With GAM, we obtain for orthorhombic Ti3VO8 (Immm) (remark: doubtful: it includes the strain energy of another functional's geometry) a mixing enthalpy with respect to Pnnm VO2 and Pnnm TiO2 of 25.74 meV/atom. Calculations on tetragonal TiVO4 (I41md) with rSCAN (remark: doubtful: it includes the strain energy of another functional's geometry) yield a mixing enthalpy with respect to Pnnm VO2 and Pnnm TiO2 of 23.19 meV/atom.